DFT results

crystal  system  method  remark  optical permittivity perpendicular to c  optical permittivity along c
wurtzite ZnO with Y on 4.17% of the cation sites and compensating vacancies on 2.08% of the cation sites  stress-free, one quasi-random Zn45Y2O48 cell  r2SCAN+rVV10  this method missed its lab check  4.29  4.35